Calculations on tellurium on the zinc site (TeZn) in chalcopyrite zinc tin diarsenide (#122) (1 in 8) with HSE06 hybrid DFT (remark: doubtful: the moment doesn't fit the electron count, so bands are partly filled on this k-mesh) yield a calculated HOMO-LUMO gap of 0.000 eV, a cell spin magnetic moment of 0.750 Bohr magnetons and a highest spin moment of any atom of 0.199 Bohr magnetons. Calculations on Hg substituting for Cd (site 1 of 2) in MgCd2Zn3O6 (Pm) (1 in 4) with DFT (PBEsol) yield a calculated HOMO-LUMO gap of 0.118 eV. With HSE06 hybrid DFT, we obtain for tungsten on the uranium site (WU) in tetragonal LiCaUF8 (#82) (1 in 4) a calculated HOMO-LUMO gap of 0.687 eV, a cell spin magnetic moment of 4 Bohr magnetons and a highest spin moment of any atom of 0.870 Bohr magnetons. Calculations on monoclinic In4Al7GeAs10Sb2 (#8) (far pair) with DFT (PBEsol) yield a calculated HOMO-LUMO gap of 0.000 eV. Calculations on tungsten on the germanium site (WGe) in orthorhombic CZGeS (1 in 4) with BLYP yield a calculated HOMO-LUMO gap of 0.148 eV. With DD-PBE0, we obtain for orthorhombic MgVO3 (#63) a calculated HOMO-LUMO gap of 5.076 eV and a highest spin moment of any atom of 0.794 Bohr magnetons. Calculations on chlorine on the oxygen site (ClO) (site 2 of 3) in orthorhombic NaLi2AsO4 (#31) (1 in 16) with DD-PBE0 yield a calculated HOMO-LUMO gap of 3.803 eV, a cell spin magnetic moment of 1 Bohr magnetons and a highest spin moment of any atom of 0.281 Bohr magnetons. Calculations on bismuth on the tellurium site (BiTe) (next to 4 Cd) in trigonal Mg3Cd3Se4Te2 (#156) (1 in 8) with DFT (PBEsol) (remark: doubtful: the moment doesn't fit the electron count, so bands are partly filled on this k-mesh) yield a calculated HOMO-LUMO gap of 0.000 eV. With DD-RSH-CAM, we obtain for lithium on the copper site (LiCu) in tetragonal SrCuF4 (#140) (1 in 4) a calculated HOMO-LUMO gap of 2.935 eV, a cell spin magnetic moment of 2 Bohr magnetons and a highest spin moment of any atom of 0.917 Bohr magnetons. With SCAN+rVV10, we obtain for a neutral silicon self-interstitial (Si_i) in monoclinic Mg4SnSiO8 (#12) (28-atom cell) a calculated HOMO-LUMO gap of 1.215 eV. With HISS, we obtain for chlorine on the selenium site (ClSe) (site 4 of 4) in triclinic Se2F (#1) (6.25% Cl) a calculated HOMO-LUMO gap of 1.107 eV, a cell spin magnetic moment of 1 Bohr magnetons and a highest spin moment of any atom of 0.309 Bohr magnetons. With HSE06 hybrid DFT, we obtain for a neutral potassium vacancy (VK) in rhombohedral KLi6TaO6 (#166) (56-atom cell) (remark: doubtful: the run may have ended in a false, metastable or unconverged electronic or spin state) a calculated HOMO-LUMO gap of 0.000 eV. With DFT (PBEsol), we obtain for trigonal In2Ga4PAs5 (#156) a calculated HOMO-LUMO gap of 0.000 eV. Calculations on antimony on the tellurium site (SbTe) (next to 3 In) in trigonal In5Ga3Te2Se6 (#156) (1 in 6) with r2SCAN+rVV10 yield a calculated HOMO-LUMO gap of 0.000 eV. With r2SCAN+D4, we obtain for a neutral In vacancy (site 2 of 4) in In4GaBAs6 (P1) (36-atom cell) a calculated HOMO-LUMO gap of 0.000 eV. Calculations on a neutral P-on-In antisite (site 1 of 3) in In7GaP8 (Fmm2) (32-atom cell) with SOGGA11 yield a calculated HOMO-LUMO gap of 0.000 eV.